Formula; Space group; Theory; Result
BiYGdO2; No. 107; DFT (r2SCAN); net magnetic moment μ 0.00 μ_B/atom
Ce2BaO4; No. 62; hybrid DFT (HSE06); calculated E_g^dir 2.08 eV